| Crystal | Space group | System | Theory | Remark | Total spin magnetic moment of the cell [μB] | Largest on-site spin moment [μB] |
|---|---|---|---|---|---|---|
| YSc$_{2}$In$_{3}$N$_{6}$ | Cm, #8 | neutral V$_{\mathrm{N}}$ (next to 3 In, 2 Sc and 1 Y), 24-atom supercell | DFT-PBEsol | doubtful | 0.002 | 0.000 |
| K$_{2}$NaSbO$_{4}$ | I$\bar{4}$, #82 | neutral V$_{\mathrm{Sb}}$, 32-atom supercell | DFT-r2SCAN | - | 5 | 1.198 |